HSE06 on r2SCAN+rVV10 geometries run on Si substituting for Hf at the 180° domain wall on (100) in ferroelectric orthorhombic (Pca2_1) HfO2, with the tetragonal pattern kept and the polar layers in register, charge 0, defect at (0.5, 0, 0.5) of the non-polar parent's cell, one defect per 51 Å² of wall (remark: not checked against measurements) finished: abs(E_domain 1 − E_domain 2) of the defect = 0.001 eV
CCSD(T)//ωB97X-D3(BJ) run on the gas-phase dissociative electron attachment e⁻ + GaH(OMe)2 → GaH(OMe)⁻ + OCH3 (remark: not checked against measurements) finished: thermochemical threshold at 0 K = 2.47 eV